[DFT-PBEsol] rocksalt PbS, +1.5% uniaxial strain along [001]: lowest ω_opt(Γ) (< 0 if imaginary) = 38.08 cm^-1